Computed values

With DFT (r2SCAN), we obtain for AgCuHgSnS$_4$ (I-4) (remark: doubtful) a c-axis component of the lattice thermal conductivity tensor at room temperature of 0.885 W m-1 K-1. With DFT (PBEsol), we obtain for Sc2GaAl3N6 (P3m1) (remark: doubtful) a c-axis component of the lattice thermal conductivity tensor at room temperature of 7.957 W m-1 K-1. With DFT (r2SCAN), we obtain for HfZr$_2$SiC$_4$ (P3m1) (remark: doubtful) a c-axis component of the lattice thermal conductivity tensor at room temperature of 11.96 W m-1 K-1. Calculations on Ga$_2$AlBP$_4$ (R3m) with DFT (PBEsol) (remark: doubtful) yield a c-axis component of the lattice thermal conductivity tensor at room temperature of 15.13 W m-1 K-1.